Simulation summary

zincite (zinc(II) oxide), N_O–Vac_Zn pair, spin magnetic moments of 0 and 1 μB in charge states +3 and +2, respectively, metastable in charge state +2 by HSE (remark: it has rearranged away from the named sites; the same atoms are lower as another defect; one charge is never the lowest (negative U)) => (+3/+2) thermodynamic transition level above the valence band edge 1.33 eV, (+3/+2) thermodynamic transition level below the conduction band edge 1.21 eV
substitutional Zn at the B site with an adjacent H adatom in a freestanding h-BN monolayer by r²SCAN+rVV10 + SOC (remark: such values missed their lab check) => (+1/0) thermodynamic transition level above the valence band edge -0.50 eV, vacuum-referenced (+1/0) charge transition level -6.54 eV, (0/−1) thermodynamic transition level above the valence band edge 3.61 eV, vacuum-referenced (0/-1) charge transition level -2.43 eV, (−1/−2) thermodynamic transition level above the valence band edge 5.49 eV, vacuum-referenced (-1/-2) charge transition level -0.55 eV
cubic boron monoarsenide [F-43m], Au_i by r²SCAN with HSE06 band edges (remark: a lower state may be missing; spin-orbit coupling matters here, and is left out; less sure for a partly filled d or f shell; a charge may not be stable) => (+1/0) thermodynamic transition level above the valence band edge 1.33 eV, (+1/0) thermodynamic transition level below the conduction band edge 0.50 eV
zinc-blende ZnS [F-43m], Si_S by DD-RSH-CAM => (+4/+2) thermodynamic transition level above the valence band edge 1.05 eV, (+4/+2) thermodynamic transition level below the conduction band edge 3.05 eV, (+2/+1) thermodynamic transition level above the valence band edge 1.34 eV, (+2/+1) thermodynamic transition level below the conduction band edge 2.75 eV, (+1/0) thermodynamic transition level above the valence band edge 1.61 eV, (+1/0) thermodynamic transition level below the conduction band edge 2.48 eV
antimonselite (antimony(III) selenide), N_i by r²SCAN+rVV10 with HSE06 band edges (remark: a lower state may be missing) => (+3/−1) thermodynamic transition level above the valence band edge 0.37 eV, (+3/−1) thermodynamic transition level below the conduction band edge 1.04 eV, (−1/−3) thermodynamic transition level above the valence band edge 1.00 eV, (−1/−3) thermodynamic transition level below the conduction band edge 0.41 eV
monoclinic ZrO2 [P21/c], Se on O's site, on the O site with 3 Zr neighbours at a mean 2.09 Å, net spin 0 μB at charge 0 and 1 μB at charge -1 by r²SCAN (remark: one charge would lose its carrier to a band; this method missed its lab check) => (0/−1) thermodynamic transition level above the valence band edge 4.20 eV, (0/−1) thermodynamic transition level below the conduction band edge -0.05 eV
extra Ni atom on the surface of free-standing puckered monolayer SnS by r²SCAN+rVV10 (remark: the same atoms are lower as another defect; an unsure charge correction; such values missed their lab check) => (+2/+1) thermodynamic transition level above the valence band edge -0.05 eV, (+2/+1) thermodynamic transition level below the conduction band edge 1.92 eV, vacuum-referenced (+2/+1) charge transition level -5.01 eV
Al7BN8 [Cm], Re_Al, ordered-alloy cell, site 4b, N coordination number 4, mean interatomic distance to these N atoms 1.90 Å by DD-RSH-CAM (remark: spin-orbit coupling matters here, and is left out; less sure for a partly filled d or f shell) => (+1/0) thermodynamic transition level above the valence band edge 3.61 eV, (+1/0) thermodynamic transition level below the conduction band edge 2.28 eV, (0/−1) thermodynamic transition level above the valence band edge 3.89 eV, (0/−1) thermodynamic transition level below the conduction band edge 2.00 eV, (−1/−2) thermodynamic transition level above the valence band edge 4.88 eV, (−1/−2) thermodynamic transition level below the conduction band edge 1.02 eV
beta-gallia [C2/m], N_O–Zn_Ga pair, energetically preferred configuration in each charge state by HSE (remark: the pair may not be bound; its two charges lie on unlike sites or axes; not checked against measurements) => (−1/−2) thermodynamic transition level above the valence band edge 3.12 eV, pressure dependence of the (-1/-2) level above EV, d(ET − EV)/dP 19 meV/GPa, d[EC − ε(-1/-2)]/dP 28 meV/GPa
ordered Sc0.125Al0.875N [Cm], Au_Sc, alloy with ordered site occupancies by r²SCAN with HSE06 band edges (remark: spin-orbit coupling matters here, and is left out; less sure for a partly filled d or f shell; the carriers may be the host's own; a charge may not be stable; the host's gap may be too narrow) => (+2/+1) thermodynamic transition level above the valence band edge 0.54 eV, (+2/+1) thermodynamic transition level below the conduction band edge 4.80 eV
calcium difluoride (CaF2) [Fm-3m], Re_Ca by r²SCAN with HSE06 band edges (remark: spin-orbit coupling matters here, and is left out; less sure for a partly filled d or f shell; an unsure finite-size correction; the host's gap may be too narrow) => (+3/+2) thermodynamic transition level above the valence band edge 2.89 eV, (+3/+2) thermodynamic transition level below the conduction band edge 6.56 eV, (−2/−3) thermodynamic transition level above the valence band edge 8.90 eV, (−2/−3) thermodynamic transition level below the conduction band edge 0.55 eV, (−3/−4) thermodynamic transition level above the valence band edge 9.14 eV, (−3/−4) thermodynamic transition level below the conduction band edge 0.30 eV
ordered In0.25Al0.75As [P-43m], B_i, alloy with ordered site occupancies by r²SCAN with HSE06 band edges (remark: a charge may not be stable; a lower state may be missing) => (+3/+1) thermodynamic transition level above the valence band edge 0.09 eV, (+3/+1) thermodynamic transition level below the conduction band edge 2.06 eV